Simulation summary

DFT (PBEsol) predicts that Pb2SnHg2Se5 (space group R3m, rhombohedral) has a density of states within about 0.2 eV of the Fermi energy of 0.154 states/eV per atom.